DFT (r2SCAN) run on bixbyite lanthanum(III) oxide, P_{i} finished: d_NN(P–O) at q = +5 = 1.54 Å, d_NN(P–O) at q = +3 = 1.61 Å, d_NN(P–O) at q = +1 = 1.68 Å, d_NN(P–O) at q = -1 = 1.76 Å, d_NN(P–La) at q = -3 = 2.66 Å
DFT (r2SCAN) run on Aurivillius-phase SBT (Cmc21), P_{Bi} finished: d_NN(P–O) at q = +2 = 1.52 Å, phosphorus displacement from the lattice site in the +2 charge state = 0.76 Å, d_NN(P–O) at q = 0 = 1.48 Å, phosphorus displacement from the lattice site in the 0 charge state = 0.80 Å
DD-RSH-CAM run on cubic cerium(IV) oxide, P_{i} finished: d_NN(P–O) at q = +5 = 1.51 Å, d_NN(P–O) at q = +4 = 1.51 Å, d_NN(P–O) at q = -1 = 1.60 Å